{"formula": "Sc2Ti2O7", "sg": "C2/m, no. 12", "xc": "a search for hops corrected in HSE06 (with a learned potential, which alone relaxed some or all structures)", "lowest barrier to long-range interstitial Cu migration with the HSE06 hybrid functional [eV]": 0.392}
{"formula": "Ti4GeSi3", "sg": "P21/m", "case": "(012) surface, slab: large", "xc": "DFT-r2SCAN", "Ead of O using r²SCAN [eV]": -1.831}
{"formula": "Bi2CdS4", "sg": "R-3m, no. 166", "xc": "DD-r2SCANH with spin-orbit coupling", "excess of the smallest direct bandgap over the fundamental bandgap at the DD-r2SCANH level [eV]": 0.00}
{"formula": "Pb3TiO5", "sg": "P21, no. 4", "xc": "derived from the study of a defect (r2SCAN, against HSE06's band edges), and from the study of self-trapping (r2SCAN, with the carrier's self-interaction removed)", "energy cost of replacing a hole with a proton [eV]": -0.92}
{"formula": "Ge32PoSe31", "sg": "Pm-3m, no. 221", "xc": "DFT-r2SCAN", "volume per atom [Å³ per atom]": 22}
{"formula": "MgCd4Te5", "sg": "I-4", "xc": "the study of doping limits (r2SCAN+rVV10, against HSE06's band edges)", "p-type pinning energy relative to the VBM [eV]": 0.00, "CBM energy minus n-type Fermi-level pinning energy [eV]": -0.09, "max(n-type doping limit below CBM, p-type doping limit above VBM) [eV]": 0.00}
{"formula": "CsErZnO3", "sg": "Cmcm, no. 63", "xc": "DFT-r2SCAN", "remark": "4f levels left out", "calculated Eg (direct) [eV]": 3.66}
{"formula": "BaGd2Si3O10", "sg": "P21/m, no. 11", "xc": "DFT-HSE06", "calculated band-gap energy [eV]": 6.5}